Computed values

| Crystal | Space group | System | Method | Remark | γ_surf [J m-2] | lab value |
|---|---|---|---|---|---|---|
| Mg3SSe2 | P-3m1 | (10-10) surface, 13.1 Å film | DFT-PBEsol | - | 1.11 | - |
| WMo4(010) | Fmmm, #69 | d_slab = 6.7 Å | PET-MAD-S 1.6 (machine-learned potential) | - | 3.11 | - |
| quartz (SiO2) | P3121, #152 | (0001) surface plane, d_slab = 9.1 Å | DFT-PBE | doubtful: it includes the strain energy of another functional's geometry | 2.23 | SiO2 (quartz, P3121): mean surface energy = 0.78 J/m² (powder) |
| ScInN2 | R-3m | (10-10) surface, 5.6 Å film | DFT-PBEsol | - | 2.57 | - |
| LaPd2Ge2(100) | I4/mmm, #139 | d_slab = 6.5 Å | DFT-r2SCAN | - | 1.32 | - |
| PdIn(110) | Pm-3m, #221 | d_slab = 9.2 Å | MACE-MPA-0 (machine-learned potential) | - | 0.66 | - |
| B27 FeB(001) | - | d_slab = 4.0 Å | DFT-PBE | - | 2.65 | - |
| SrCd2Sb2(11-20) | P-3m1, #164 | d_slab = 4.7 Å | DFT-PBEsol | - | 0.49 | - |
| BaZnOS | Cmcm | (100) surface, 5.9 Å film | optB88-vdW | doubtful: it includes the strain energy of another functional's geometry | 1.06 | - |
| ZnTe | F-43m | (110) surface, 8.7 Å film | DFT-PBE | - | 0.24 | surface energy = 0.56 J/m² ((110) face, fracture energy, fracture experiments) |
| PbCdS2(10-10) | R-3m, #166 | d_slab = 4.6 Å | PET-MAD-S 1.6 (machine-learned potential) | - | 0.38 | - |
| In2PAs(11-20) | R-3m, #166 | d_slab = 5.9 Å | DFT (LDA) | doubtful: it includes the strain energy of another functional's geometry | 0.92 | - |